Calculated properties

gaseous PtO(OH), name: hydroxooxoplatinum by ωB97M-V//ωB97X-D3(BJ) (remark: spin-contaminated) => positive-ion energy change on relaxing from the neutral's geometry -0.21 eV
trigonal SiO$_2$ [P3$_1$21], α-quartz structure, uniaxial tension along [0001], all other stress components relaxed by r²SCAN => bond distance r_Si–O (bond with the largest elongation, ε$_{tensile}$ = 12.5%) 1.622 angstrom, bond distance r_Si–O (bond with the largest elongation, ε$_{tensile}$ = 13.8%) 1.625 angstrom, bond distance r_Si–O (bond with the largest elongation, ε$_{tensile}$ = 15%) 1.627 angstrom, bond distance r_Si–O (bond with the largest elongation, ε$_{tensile}$ = 17.5%) 1.633 angstrom, bond distance r_Si–O (bond with the largest elongation, ε$_{tensile}$ = 20%) 1.639 angstrom, bond distance r_Si–O (bond with the largest elongation, ε$_{tensile}$ = 22.5%) 1.647 angstrom
HfHNCl adsorbed on Hf/N-terminated HfN(100) by rev-vdW-DF2 => Hf-H bond length of the adsorbed species 1.98 angstrom, Hf-N bond length of the adsorbed species 1.86 angstrom
the gas-phase dissociative ionization e⁻ + MoMe → Mo + CH3⁺ + 2 e⁻ by B2GP-PLYP-D3(BJ)//ωB97X-D3(BJ) (remark: not checked against measurements) => thermochemical onset at 0 K 11.88 eV
monoclinic HfO$_2$ [P2$_1$/c], nitrogen-hydrogen pair (N$_{\mathrm{i}}$–H$_{\mathrm{i}}$), total magnetic moment 1 μB for q = -1 and 0 μB for q = -2, metastable configuration at q = -2 by DD-r²SCAN (remark: one charge is never the lowest (negative U); the same atoms are lower as another defect; the host also self-traps holes; such values missed their lab check) => vertical emission energy for radiative hole capture at charge state -2 1.72 eV, E$_{abs}$ for hole photoemission to the valence band from q = -1 (vertical) 5.11 eV
4H-SiC [P6$_3$mc], bromine atom occupying a carbon lattice site (BrC), 4H, hexagonal carbon site, +3 charge state, defect density 1e20 cm⁻³, electron-phonon scattering neglected, isotropic average by r²SCAN + T-matrix and Boltzmann transport (remark: this method missed its lab check on dopants that give free carriers; the defect's scattering is probably a little low) => decrease in the lattice contribution to the thermal conductivity at room temperature 61 %, Δ(1/κ) at room temperature 3.7 m K/kW
gas-phase dissociative ionization e⁻ + MoMe(CO)3 → MoMe(CO)2⁺ + CO + 2 e⁻ by r²SCAN-D4//ωB97X-D3(BJ) (remark: not checked against measurements) => thermochemical onset at 0 K 9.25 eV
gas-phase reaction HF + Si(CH3)(OSiH3)3 → CH4 + SiF(OSiH3)3, second reactant: a molecular model of a methyl; surface modeled: a low-k organosilicate by r²SCAN-D4//ωB97X-D3(BJ) (remark: not checked against measurements) => singlet TS enthalpy relative to isolated reactants (T = 298 K) 117.7 kJ mol⁻¹
Σ11 (332)[1-10] symmetric tilt grain boundary in diamond-cubic Si by GGA-PBEsol (remark: from thin grains and few k-points, so it can be tenths of an eV off; may depend on the cell's size) => calculated band gap 0.53 eV
β-Si$_3$N$_4$ [P6$_3$/m], osmium atom occupying a silicon lattice site (OsSi), net spin moment: 1 μB for charge -5, 0 μB for charge -6 by DD-r²SCAN (remark: an unsure charge correction; such barriers missed their lab check, and real ones can be far lower) => classical electron capture barrier at charge -5 from the configuration coordinate diagram 0.02 eV, Marcus-theory energy barrier to electron capture, initial charge -5 0.02 eV
C [Fd-3m], interstitial Mn by r²SCAN (remark: a lower state may be missing) => unpaired electron count at charge +1 0.0, unpaired electron count at charge 0 1, unpaired electron count at charge -1 2, unpaired electron count at charge -2 1, on-site magnetic moment of Mn in the 0 charge state, integrated over the PAW sphere 0.65 Bohr magnetons, on-site magnetic moment of Mn in the -1 charge state, integrated over the PAW sphere 1.17 Bohr magnetons
AlH$_2$Cl* on Al-terminated θ-CuAl$_2$(001) by rev-vdW-DF2 => shortest adsorbate-to-substrate Al–Cu bond distance 2.48 angstrom, shortest adsorbate-surface Al-Al bond length 2.70 angstrom, shortest adsorbate-to-substrate H–Al bond distance 1.76 angstrom, Al-Cl bond length of the adsorbed species 2.14 angstrom, longest aluminum-hydrogen bond length in the adsorbate 1.76 angstrom